Task: estimate the RPBE//rev-vdW-DF2 result for the elementary step CH3NC* + O* → CH2NC* + OH* on Ru(0001).
Answer: ΔE‡ from the separately adsorbed reactants 1.45 eV

Task: estimate the PBEsol ΔSCF on r²SCAN geometries result for Si on C's site next to interstitial H in 4H-SiC (P63mc) (4H polytype, charge +1, on the C site with 4 Si at 1.89 Å, atom: C with 4 Si at 1.85 to 1.90 Å, 3.1 Å from the defect) (remark: such values missed their lab check).
Answer: C 1s core-level shift relative to the same site in the perfect crystal 0.41 eV and C 1s XPS chemical shift vs. the mean of all carbon sites in the defect-free crystal 0.43 eV